formula	case	functional	remark	result
CsCl-type RuAl(110) on both sides of 7 atomic planes of N-terminated rock-salt TaN(111)	films in order from the bottom, supercell of 8/12/8 surface cells, strained ≤ 3% to match, close-packed rows of each film at 7° then 7° to those of the film below	r²SCAN	an idealized interface; a layer is distorted or partly rebuilt	vertical distance between the facing atomic planes of TaN and the RuAl below it 2.86 Å; minimum Al-N distance at the interface between the lower RuAl and the TaN 3.08 Å; minimum Ru-N distance at the interface between the lower RuAl and the TaN 3.30 Å
L12 Al3Sc(111) / 4 atomic planes of Mo2N (fcc metal with ordered N in half of its octahedral holes)(001) / L12 Al3Sc(111) junction	listed from the bottom up, matched at 3:5:3 surface cells, strained by up to 2.6%, close-packed rows parallel, the two leads twinned	r²SCAN	an idealized interface	vertical distance between the facing atomic planes of Mo2N and the Al3Sc below it 2.40 Å; minimum Al-N distance at the interface between the lower Al3Sc and the Mo2N 2.04 Å; minimum Al-Mo distance at the interface between the lower Al3Sc and the Mo2N 2.67 Å; minimum Sc-N distance at the interface between the lower Al3Sc and the Mo2N 2.28 Å; minimum Sc-Mo distance at the interface between the lower Al3Sc and the Mo2N 2.93 Å